Computed values

crystal  symmetry  case  theory  remark  result
TaSi  #225  -  MACE-MPA-0 (machine-learned potential)  -  bulk modulus B$_0$ 114 GPa
Hf$_4$CN$_2$  #67  under biaxial strain of +1.6% in the (001) plane  DFT-PBEsol  -  DOS within ~0.4 eV of E$_F$ 0.455 states/eV per atom; mean in-plane normal stress in the tension-positive convention 6.066 GPa
ordered Ga$_{0.5}$Al$_{0.5}$Bi  #156  -2.4% uniaxial deformation along [0001], cell otherwise fixed  rSCAN  doubtful: the k-mesh, or the interpolation on it, may be too coarse  DOS within ~0.2 eV of E$_F$ 0.025 states/eV per atom
InGa$_3$N$_3$As  #156  -  PBE+D3(BJ)  -  calculated bandgap energy 0.00 eV